Simulation summary

Crystal, Symmetry, Case, Theory, Remark, Result
Ag2ZnAsSe4, I-4, -, r²SCAN, -, volume per atom 25.6 A^3/atom
BiSF, Pnma, -, MACE-MPA-0+D3(BJ) (machine-learned potential), -, volume per atom 18.2 A^3/atom
Ag3AsS4, Pmn21, "Cr substituting for Ag (site 2 of 2), 1 in 12", r²SCAN, -, mean dopant–neighbour distance over the 4 closest atoms 2.101 Å; ΔV_atom/V_atom 1.056 %
Hf5ZrRu6, Cmmm, -, GAM, doubtful: it includes the strain energy of another functional's geometry, ΔH_f -0.73 eV per atom
TlF, -, "(010) film, about 9 Å thick, with In for the outermost Tl", DFT-LDA, -, ionisation energy 5.77 eV
HfS(100) slab, I41md, slab thickness = 11.8 Å, HSE, -, conduction band minimum below the vacuum level 3.96 eV
Sr4RuGaO8, Cmmm, "neutral Sr vacancy (site 2 of 2), 28-atom cell", HSE, not the ground state, computed largest gap near E_F 1.164 eV; computed highest occupied to lowest unoccupied eigenvalue gap 0.614 eV; total spin magnetic moment of the cell 4 Bohr magnetons; largest on-site spin moment 1.188 Bohr magnetons
Ba4LaSn3O12, Im-3m, "bismuth atom occupying a tin lattice site, 1/6 substitution", optPBE-vdW, -, "near-Fermi-level density of states (DOS, window half-width ≈ 0.4 eV) 0.537 states/eV per atom"